DFT results

compound & system & functional & remark & negative-ion vertical detachment energy [eV] \\
\hline
gaseous RuCpH(CO)2 & name: dicarbonyl(cyclopentadienyl)hydridoruthenium & B2GP-PLYP-D3(BJ)//ωB97X-D3(BJ) & not checked against measurements; the ion is at best metastable & 1.12 \\
gaseous BCl2(NMe2) & name: dichloro(dimethylamino)borane & CCSD(T)//ωB97X-D3(BJ) & not checked against measurements; the ion is at best metastable & 0.64 \\
gaseous Htriaz & name: 1,3-diisopropyltriazene & B2GP-PLYP-D3(BJ)//ωB97X-D3(BJ) & not checked against measurements; more diffuse functions might bind the anion more; the ion is at best metastable & -0.06 \\
gaseous LaBr & name: lanthanum monobromide & CCSD(T)//ωB97X-D3(BJ) & not checked against measurements & 1.17 \\